Calculated properties

Crystal	Symmetry	System	Functional	Remark	Result
gas-phase electron–TiF3(NH3) collision process yielding the TiF2(NH3)⁺ fragment ion, a neutral F atom and 2 free electrons	-	-	CCSD(T)//ωB97X-D3(BJ)	not checked against measurements	thermochemical threshold energy at 0 K 12.69 eV
SiH3/NiSi(111) (Ni/Si termination, Cp precoverage 1.9 nm⁻²)	-	supercell area of 1.54 nm²	rev-vdW-DF2	-	net Bader charge on the adsorbate -0.08 e; work function change on adsorption 0.24 eV; highest harmonic wavenumber of the adsorbate 2124 cm-1
amorphous SiO2 with 4.1 OH per nm²	-	reaction [C2H2N3]* + HfCp(NMe2)3 → NMe2* + [C2H2N3]Hf(C5H5)(NMe2)2 (HfCp(NMe2)3 = (cyclopentadienyl)tris(dimethylamido)hafnium) at a full inhibitor layer of 1,2,4-triazole (bound by triazole + OH* → C2H2N3* + H2O; 3.4 per nm²), 1.45 nm² cell	r²SCAN+rVV10	an unconfirmed saddle; one patch of a glass that a learned potential made; the slab has a lower form	Bader charge of the reacting Si atom at the transition state 3.30 e; Bader charge of the reacting Hf atom at the transition state 2.35 e
Zr(NMe2)4 adsorbed on hydroxylated monoclinic HfO2(-111), with 2.3 terminal OH and 2.3 bridging OH per nm²	-	coverage 0.76 per nm², reacted: split into ZrC6H18N3 (on Hf and O) and C2H7N (with H from the surface, unbound), 1 Zr-N bond opened	ωB97M-V//r²SCAN+rVV10	not checked against measurements; other products may be lower	reactive adsorption energy from the gas (negative if exothermic) -4.37 eV
amorphous gallium zinc oxide with an atomic Ga:Zn ratio of 1:1	-	Zn atom (bonded to 5 O; to 4 O without the defect; 2.62 Å from the defect) at an O vacancy holding two H (charge +2; as one H on metal and a hydroxyl; the missing O was bonded to 2 Ga and 1 Zn; nearest metals Ga at 1.7 Å, Ga at 2.1 Å, Zn at 2.2 Å, Zn at 3.3 Å and Zn at 3.5 Å)	HSE06 on r²SCAN geometries	such values missed their lab check; a learned potential made the glass	quadrupole coupling C_Q of ⁶⁷Zn -40.4 MHz
β-Si3N4(0001) with 6.0 NH2 and 6.0 NH per nm²	-	reaction N-SiH(NMe2)2* + NH3 → N-SiH(NH2)(NMe2)* + HNMe2 (co-reactant's ligand exchange; following N-H* + SiH(NMe2)3 → N-SiH(NMe2)2* + HNMe2; the grafted Si is bonded to one NH of the surface), 1.50 nm² cell	transition-state theory on rev-vdW-DF2//r²SCAN+rVV10	r2SCAN+rVV10 missed its lab check on barriers	log10 of the rate constant of crossing the barrier in s⁻¹ (from the adsorbed state, 300 °C) -2.2; log10 of the rate constant of crossing the barrier in s⁻¹ (from the adsorbed state, 400 °C) -0.2
alpha-Al2O3	R-3c	P on O's site, net spin 0 μB at charge +3 and 1 μB at charge +2, in a metastable form at charge +2	DD-r²SCAN	it has rearranged away from the named sites; one charge is never the lowest (negative U); such values missed their lab check	relaxation energy (charge +3, from the geometry of charge +2) 1.56 eV; relaxation energy (charge +2, from the geometry of charge +3) 2.05 eV
O adsorbed on free-standing single-layer WSi2N4	-	-	rev-vdW-DF2	such values missed their lab check	transition level above valence band (+1/0) -0.54 eV; transition level below conduction band (+1/0) 2.62 eV; transition level relative to the vacuum level (+1/0) -5.88 eV; transition level above valence band (0/-1) 0.52 eV; transition level below conduction band (0/-1) 1.56 eV; transition level relative to the vacuum level (0/-1) -4.83 eV
a-InGaZnO4 obtained at a quenching rate of 270 K ps⁻¹	-	O atom (bonded to 2 In and 1 Zn; 3.75 Å from the defect) at interstitial H (charge -1; as a hydroxyl; nearest metals In at 2.6 Å, In at 2.7 Å, Ga at 2.8 Å, In at 2.8 Å and In at 3.0 Å)	DFT (r2SCAN)	not checked against measurements; a learned potential made the glass; metals trap two of the electrons, and in HSE06 such forms are almost never as stable as charge +1; includes a lasting rearrangement of the glass; without the cell's charged background, about 0.2 eV higher per unit of positive charge; with the core hole its sign may differ	initial-state O 1s binding-energy shift (relative to its element's mean in the defect-free film) -0.98 eV; initial-state O 1s binding-energy shift (relative to the same atom without the defect) -0.31 eV
Yb-doped monoclinic HfO2 (P21/c) with Yb on 6.25% of cation sites and charge-compensating vacancies on 1.56% of O sites	-	fully relaxed Hf30Yb2O63 supercell, one special quasi-random structure	DFT-PBEsol	not checked against measurements	mean optical permittivity 4.88
beta-gallium sesquioxide	C2/m	native Ga interstitial (Ga_i), charge +2, spin 1/2, about Cs symmetry, nucleus: Ga with 4 O at 1.86 to 2.00 Å and 1 Ga at 2.49 Å, part of the defect, 2.49 Å from the atom with the most spin	DD-PBE0 on HSE06 geometries	this charge is never the stable one; the isotropic part lacks core polarization	isotropic ⁶⁹Ga hyperfine coupling a 924 MHz; axial ⁶⁹Ga hyperfine coupling b (A∥ = a + 2b) 48.2 MHz
bare TiN(100) slab	-	reaction MoCl5 → MoCl4* + Cl* at a full inhibitor layer of methanethiol (bound by MeSH → CH3S* + ½ H2; 6.2 per nm²), less one molecule per cell,, 1.78 nm² surface unit cell, gas-phase pressure of 10 Pa	transition-state theory on optB88-vdW//r²SCAN+rVV10	not checked against measurements; from a constrained structure, not a true saddle; its electronic state is in doubt; the adsorbed precursor is ionized, so this holds only at about one per cell; the rate leaves out the wait in a deeper state, so may be far too fast; the top may be a constrained point on the way into the layer; with estimated vibrations	Arrhenius activation energy of the reaction from the adsorbed state (400 °C) 0.14 eV; log10 of the rate constant of the reaction from the adsorbed state in s⁻¹ (400 °C) 11.1; log10 of the forward rate per site in s⁻¹, ignoring the reverse reaction (400 °C) 4.1
elemental silicon-I	-	pair made of interstitial O and a substitutional Al atom (O_i–Al_Si), charge +1, C2v symmetry, local vibrational mode: the highest of 3, shared by the defect's O and Al	HSE06 at r²SCAN's lattice	-	harmonic wavenumber (64-site cell, one k-point) 657 cm-1
V:Hf0.5Zr0.5O2, monoclinic P21/c, with V on 12.5% and compensating vacancies on 3.12% of the cation sites	-	fully relaxed Zr14Hf13V4O64 supercell, one special quasi-random structure	r²SCAN+rVV10	-	mean Bader charge of V 2.33 e; mean Bader charge of Hf 2.72 e; mean Bader charge of Zr 2.68 e; mean Bader charge of O -1.28 e
bare Al(111)	-	C atom (in CH3; bonded to 3 H, and to Al of the surface) of the adsorbed product of the step SiMe3* → SiMe2* + Me* (earlier: SiMe3(NMe2) dissociates at its bond to NMe2), coverage 0.91 per nm²	PBEsol ΔSCF on r²SCAN+rVV10 geometries	its lab check passed, but had no case like this; the product may have lower forms	core-level C 1s binding energy (from the Fermi level, calibrated to one measured line) 283.59 eV
a single W adatom on Rh(111)	-	-	DFT-PBEsol	-	distance to the nearest Rh atom (at the easiest hop's saddle) 2.23 Å; height above the clean surface's outermost atom (at the easiest hop's saddle) 1.63 Å; Bader charge (at the easiest hop's saddle) 0.72 e; magnitude of its Hirshfeld spin moment (at the easiest hop's saddle) 0.00 μB
gas-phase dissociative ionization e⁻ + SiH3(CH2tBu) → SiH3⁺ + CH2tBu + 2 e⁻	-	-	CCSD(T)//ωB97X-D3(BJ)	not checked against measurements	thermochemical threshold energy at 0 K 11.71 eV
the gas-phase dissociative ionization e⁻ + SnFBr2 → SnFBr + Br⁺ + 2 e⁻	-	-	ωB97M-V//ωB97X-D3(BJ)	not checked against measurements	thermochemical threshold energy at 0 K 12.92 eV
wurtzite aluminium nitride	P63mc	interstitial H (H_i), spin state with total moment 0 μB for defect charge +1 and 1 μB for defect charge 0, metastable form of the defect at charge 0	DFT (r2SCAN)	one charge is never the lowest (negative U); this method missed its lab check	transition level above valence band (+1/0) 4.38 eV; transition level below conduction band (+1/0) 0.52 eV
(2,4-dimethylpentadienyl)(ethylcyclopentadienyl)ruthenium adsorbed on bare β-Mo2N(001)	-	undissociated, 0.69 molecules/nm²	r²SCAN+rVV10	partly dissociated, with a bond stretched by over 18%; the surface is metastable, as it has a lower form	largest change in C-C bond length on adsorption 0.057 Å
a Si dangling bond (backed by three Si) near the interface of SiO2 on Si(001)	-	0.8 Å into the Si from interface 2	hybrid DFT (HSE06)	one site in one model	net spin moment (charge state 0) 1 μB; length of the Si atom's shortest bond, to Si (charge state 0) 2.317 Å; intrinsic atomic orbital (IAO) charge of the Si atom (charge state 0) -0.03 e; largest Hirshfeld spin of one atom, on Si (charge state 0) 0.57 μB
zinc-blende aluminium arsenide	-	-	HSE06 (partly with r²SCAN force constants) + Boltzmann transport (3- and 4-phonon and isotope scattering)	only informally compared with measurements	lattice thermal conductivity at 300 K (free paths limited by boundaries to 20 nm) 9.55 W/(m K); lattice thermal conductivity at 300 K (free paths limited by boundaries to 100 nm) 27.6 W/(m K); lattice thermal conductivity at 300 K (free paths limited by boundaries to 1000 nm) 68.2 W/(m K)
Mo(110) whose terrace holds 5.4 Cl atoms per nm²	-	etch step *MoCl2 + *Cl → MoCl3(g) (the Mo is an adatom, and takes Cl from the terrace), 1.12 nm² supercell	r²SCAN+rVV10	not checked against measurements; the open-shell product is less sure	overall barrier (largest rise from any state to a later one, desorption included) 5.10 eV
anatase TiO2 supercell of 8 formula units with 2 Ti replaced by Ga and 2 H added interstitially	-	most stable configuration found, fully relaxed cell, P21 symmetry	DFT-PBEsol	not checked against measurements	lowest zone-center optical phonon (26-atom cell, no LO-TO splitting) 74 cm-1; highest zone-center optical phonon (26-atom cell, no LO-TO splitting) 2704 cm-1